orthorhombic antipolar polymorph of Hf₀.₅Zr₀.₅O₂ with Pbca symmetry, clamped to the polar phase's (001) plane at +2% biaxial strain, in its own lowest orientation, one quasi-random Hf16Zr16O64 cell by r2SCAN+rVV10 (remark: not checked against measurements) -> energy relative to the polar Pca21 film -23.2 meV per formula unit
aqueous reaction of [Cu(H₂O)₄]⁺ with C₂H₄N₄ to form [Cu(C₂H₄N₄)(H₂O)₂]⁺ and 2 H₂O, ligand, in any protonation state: 3-amino-1,2,4-triazole by DLPNO-CCSD(T)/CBS//B3LYP-D4 plus ωB97M-V/SMD solvation with no outer waters (remark: the same calculation in ωB97M-V/SMD missed its lab check; the method's mean absolute error on like measurements is 9.5 log units) -> log10 of the binding constant at 25 °C 9.1
short-circuited CoAl/BaTiO₃/CoAl (001) heterostructure with Co-terminated CoAl and with BaTiO₃ in the tetragonal P4mm phase, 17 cation planes thick, ending in BaO, CsCl-type CoAl strained to fit the film, abrupt single-domain model by r2SCAN+rVV10 (remark: the same calculation in HSE06 missed its lab check; sensitive to spin; carriers spilled into the film in r2SCAN+rVV10, so barriers and fields reflect a pinned band edge, not the interface) -> electron barrier (interface that the polarization points away from) 0.55 eV, electron barrier (interface that the polarization points toward) -0.22 eV, hole barrier (interface that the polarization points away from) 1.66 eV, hole barrier (interface that the polarization points toward) 2.43 eV
gaseous AlBr3(py), name: tribromo(pyridine)aluminium by binary-encounter-Bethe (BEB) theory on Hartree-Fock orbitals with an ωB97M-V threshold (remark: not checked against measurements) -> electron-impact ionization rate coefficient (Maxwellian electrons, kT = 2 eV) 7.5e-16 m³/s, electron-impact ionization rate coefficient (Maxwellian electrons, kT = 3 eV) 6.2e-15 m³/s, electron-impact ionization rate coefficient (Maxwellian electrons, kT = 5 eV) 3.9e-14 m³/s, electron-impact ionization rate coefficient (Maxwellian electrons, kT = 10 eV) 1.9e-13 m³/s
clean (111) surface of copper, reaction [Cl]* + Ru(EtCp)2 → EtCp* + [Cl]Ru(EtCp) (Ru(EtCp)2 = bis(ethylcyclopentadienyl)ruthenium) at a full inhibitor layer of trichloro(propyl)silane (bound by Si(nPr)Cl3 → SiC3H7Cl2* + Cl*; 2.0 per nm²), 1.48 nm² cell, gas at 10 Pa by transition-state theory on optB88-vdW//r2SCAN+rVV10 (remark: not checked against measurements; a lower path may exist; no saddle was found; the products lie above the transition state; with estimated vibrations) -> log10 of the net rate per site in s⁻¹, ignoring competing reactions (150 °C) -26.4, log10 of the net rate per site in s⁻¹, ignoring competing reactions (250 °C) -20.8, log10 of the net rate per site in s⁻¹, ignoring competing reactions (350 °C) -17.1
In-Ga-O in the amorphous phase (In:Ga at. ratio 1:2), O atom (bonded to 3 Ga at 1.82 to 1.91 Å), defect-free, quenched sample 1 by LAK on r2SCAN geometries (remark: such values missed their lab check; a learned potential made the glass) -> quadrupole coupling C_Q of ¹⁷O 5.35 MHz
a-SiO_x with x = 1.75 (simulation cell: Si₄₀O₇₀), reaction Si-Si + HF → Si-F + H-Si of one molecule with one Si-Si bond, at one 2.38 Å bond picked as typical, with the attacked Si bonded to 3 O and 1 Si, and the leaving Si to 3 O and 1 Si at angles of 109°, 110° and 117° to the bond by PBE0-D3(BJ) on r2SCAN+rVV10 geometries (remark: barely checked against measurements; the glass is a bond-switching model; other bonds change too; probably about 0.2 eV too low, to judge by coupled cluster on molecules) -> transition-state energy (relative to the free gas and the empty glass) 1.68 eV, activation barrier (from the molecule's lowest state beside the bond) 1.98 eV
OH-terminated α-cristobalite SiO₂(101) bearing 4.9 single Si–OH groups per square nanometer, Cl atom (in BClH2N; bonded to B) of the adsorbed product of the step O-BCl2* + NH3 → O-BCl(NH2)* + HCl (earlier: BCl3 binds at O-H and loses Cl as HCl), coverage 0.61 per nm² by r2SCAN on r2SCAN+rVV10 geometries (remark: the product may have lower forms) -> Bader charge of Cl (ground state) -0.73 e, Bader charge of Cl (with the core hole, counting its charge) 0.06 e, adsorbate's gain of Bader electrons with the core hole (which overstates the charge transfer) 0.13
the gas-phase oxidative addition RhCl(CO)2 + SiH4 → RhH(SiH3)Cl(CO)2 by r2SCAN-D4//ωB97X-D3(BJ) (remark: the same calculation in ωB97M-V missed its lab check on activation energies; a lower saddle may exist) -> transition-state enthalpy at 298 K (relative to the separated reactants, singlet path, step 2 of 2) -73.1 kJ/mol
rutile TiO2 with 2 Y for Ti and 2 interstitial Li in 8 formula units, lowest arrangement found, stress-free, space group C2, the ideal rutile cell's axes a ≤ b, single domain at 0 K and fixed strain by DFT-LDA (remark: the same calculation in r2SCAN+rVV10 missed its lab check; functionals disagree on how polar it is; seems to include a switch that may be irreversible; the cell is polar, so this may be a frozen ferroelectric's response; undoped rutile TiO2 comes out much too soft) -> permittivity between fields of ±1 MV/cm (along c) 261, polarization induced by 1 MV/cm (along c, in the stiffer sense) 8.07 μC/cm², energy density stored at 1 MV/cm (along c, in the stiffer sense) 3.80 J/cm³, polarization induced by 1 MV/cm (along c, in the softer sense) 38.05 μC/cm², energy density stored at 1 MV/cm (along c, in the softer sense) 4.77 J/cm³
amorphous InGaZnO_x (In/Ga/Zn molar ratio 2/1/2), O atom (bonded to 1 In and 2 Zn at 1.87 to 2.08 Å), defect-free, quenched sample 4 by r2SCAN with semicore states (remark: such values missed their lab check; a learned potential made the glass) -> quadrupole coupling C_Q of ¹⁷O 4.27 MHz
the reaction Mo((CH3)3CN)2(N(CH3)2)2(NH2)* → Mo((CH3)3CN)2(N(CH3)2)2(NH)* + H* on Mo/N-terminated β-Mo2N(001) by r2SCAN+rVV10//rev-vdW-DF2 (remark: the same calculation in rev-vdW-DF2 missed its lab check) -> activation barrier from the adsorbed reactant 1.49 eV
reaction Ir(acac)(CO)* → Ir(CO)* + acac* on Si-terminated IrSi(011) (axes b < a < c), acac: acetylacetonate by rev-vdW-DF2 (remark: this method missed its lab check; the barrier may be far too high, as the path may not begin at the reactant's lowest pose) -> activation barrier from the adsorbed reactant 1.56 eV
gaseous AlBr3(NHMe2)⁺, doublet, cation of: tribromo(dimethylamine)aluminium by ωB97X-D3(BJ) -> zero-point energy 2.736 eV
pristine ruthenium (0001) substrate, Si atom (in C4H11OSi; bonded to O and 2 C, and to 2 Ru of the surface) of reacted SiMe3(OEt) (split into C4H11OSi (on Ru) and CH3 (on Ru)), coverage 0.99 per nm² by RPBE ΔSCF on r2SCAN+rVV10 geometries (remark: not checked against measurements; other products may be lower) -> core-level Si 2p3/2 binding-energy shift (relative to Si bonded to O and 3 C in gaseous SiMe3(OEt), after adding the adsorbate-free surface's work function) -1.39 eV
an isolated pair of neutral Rb and Ta atoms, lowest electronic state found, relative to the separate atoms by scalar-relativistic PBE0 (remark: not checked against measurements) -> interaction energy (0.8 Å apart) 562.6 eV, interaction energy (0.9 Å apart) 350.9 eV, interaction energy (1 Å apart) 224.3 eV
gas-phase ion-pair formation e⁻ + MgMe(OH) → MgMe⁺ + OH⁻ + e⁻ by PBE0-D3(BJ)//ωB97X-D3(BJ) (remark: not checked against measurements) -> thermochemical threshold energy at 0 K 9.60 eV
reaction MoH2(cyclo[CCHCHCHCH])(Cp)* → MoH2(Cp)* + cyclo[CCHCHCHCH]* on Si-terminated tetragonal MoSi2(112) by harmonic transition-state theory on optB88-vdW//rev-vdW-DF2 (remark: the same calculation in rev-vdW-DF2 missed its lab check on barriers; the barrier may be far too high, as the path may not begin at the reactant's lowest pose; an earlier saddle may be higher; no saddle, and the path may rise further) -> log10 of the forward rate constant in s⁻¹ (200 °C) 2.6, log10 of the forward rate constant in s⁻¹ (300 °C) 4.6, log10 of the forward rate constant in s⁻¹ (400 °C) 6.0, log10 of the backward rate constant in s⁻¹ (300 °C, per site at unit coverages) 2.7
Ti₃AlC(001)/m-HfO₂(001)/Ti₃AlC(001) stack with an interstitial H, 1.8 Å from the electrode's outer plane at interface 1, 7.5×10¹³ per cm² by r2SCAN meta-GGA (remark: one site in one model) -> number of Bader electrons that the electrode gains from the defect -0.50, length of the H atom's shortest bond, to Hf 2.05 Å, Bader charge of the H atom -0.67 e
gas-phase dissociative ionization e⁻ + SiMe3(NHSiMe3) → SiMe3⁺ + NHSiMe3 + 2 e⁻ by ωB97M-V//ωB97X-D3(BJ) (remark: not checked against measurements) -> thermochemical threshold energy at 0 K 11.08 eV
α-Al2O3 (R-3c), Ge on Al's site next to a vacancy of O, charge -1 by r2SCAN meta-GGA (remark: such values missed their lab check) -> initial-state O 1s binding-energy shift from the perfect crystal (one atom 3.1 Å from the defect's centre) -0.21 eV, initial-state O 1s binding-energy shift from the perfect crystal (one atom 3.2 Å from the defect's centre, the lower in value of 2 sorts there) -1.14 eV, initial-state O 1s binding-energy shift from the perfect crystal (one atom 3.2 Å from the defect's centre, the higher in value of 2 sorts there) -0.25 eV, initial-state O 1s binding-energy shift from the perfect crystal (one atom 3.3 Å from the defect's centre) -0.34 eV, initial-state O 1s binding-energy shift from the perfect crystal (one atom 4.5 Å from the defect's centre) -0.57 eV, initial-state O 1s binding-energy shift from the perfect crystal (one atom 4.9 Å from the defect's centre) -0.66 eV
tetragonal Be2 Ta3 (#127) by r2SCAN meta-GGA -> lattice constant a 6.4956 Å, lattice constant c 3.3338 Å [lab value: a = 6.5, c = 3.32 Å (U3Si2 type)]
otherwise hydrogen-covered silicon (001)-(2×1) surface, reaction AsH3(g) → AsH2* + H* (dissociative adsorption) at the two atoms of one dimer (bare Si and bare Si), 2.36 nm² cell by transition-state theory on rev-vdW-DF2//r2SCAN+rVV10 (remark: r2SCAN+rVV10 missed its lab check on barriers) -> log10 of the rate constant of crossing the barrier in s⁻¹ (from the adsorbed state, 800 °C) 10.8, log10 of the rate constant of crossing the barrier in s⁻¹ (from the adsorbed state, 1000 °C) 11.1
C₆H₆ adlayer on the Si-terminated C49-TiSi₂(021) surface (a < c < b), 1.9 nm² cell by rev-vdW-DF2 (remark: at best metastable in rev-vdW-DF2) -> work function (2.6 per nm²) 4.37 eV, mean Bader charge per adsorbate (2.6 per nm²) -0.23 e
cubic niobium metal (#229) by PBEsol + non-self-consistent spin-orbit coupling on rescaled r2SCAN geometries -> bulk density of states at the Fermi level 1.45 states/(eV atom)
reaction Ta(CO)3* → Ta(CO)2* + CO* on ε-TaN(10-11) by non-spin-polarized r2SCAN+rVV10//rev-vdW-DF2 in VASP (remark: the same calculation in rev-vdW-DF2 missed its lab check; these minima needn't be the lowest) -> forward barrier from the local minimum just before the transition state 0.368 eV, reverse barrier from the local minimum just after the transition state 0.457 eV
initially bare monoclinic HfO2(-111), after replacing 6.9 O per nm² by 2 F each, 1.31 nm² cell by r2SCAN+rVV10 (remark: from a provisional projection) -> mean F-Hf ICOHP (added F bonded to 2 Hf) -4.13 eV, mean F-Hf bond order ICOBI (added F bonded to 2 Hf) 0.42
substitutional Ru on Co sites at the Σ11 (113)[1-10] STGB in fluorite CoSi₂, 1.07 solute atoms per nm² by PBEsol + Landauer transport (remark: the same calculation in r2SCAN missed its lab check on pure metals' clean boundaries; may not be converged) -> specific resistance added to the clean boundary's -0.19 fΩ m², specific resistance 1.68 fΩ m², mean electron reflection probability 57.7 %, Landauer conductance per area 0.3433 ×10¹⁵ S/m²
pristine Mo(110) slab, band of the antisymmetric C-H stretch of CH3 bonded to C (2 modes per cell) at the reacting site after the step EtSH → SEt* + H* (EtSH dissociates at a bond to H), 1.1 nm² cell by rev-vdW-DF2 (remark: the product may have lower forms) -> mean length of the stretching bonds 1.102 Å
N(CH₃)₃ transfer from adsorbed Al(N(CH₃)₃) to the W(110) surface leaving a bare Al adatom by RPBE//rev-vdW-DF2 (remark: the barrier may be too low, as DFT didn't follow the whole path) -> activation barrier from the adsorbed reactant 1.14 eV
diffusion of the Si vacancy along the (211) twin boundary in C11b WSi2 by DFT (PBEsol) (remark: not checked against measurements) -> segregation energy from the same defect in bulk WSi2 (negative if bound) -1.02 eV
interstitial H in amorphous In-Ga-Zn oxide (In:Ga:Zn = 2:2:1), 168-atom sample no. 8, Fermi level at the conduction band minimum, against ½H2 by HSE06 hybrid DFT (remark: a learned potential made the glass; the activation energy is too high, to judge by measurements) -> lowest formation energy plus long-range migration barrier (charge +1) 0.38 eV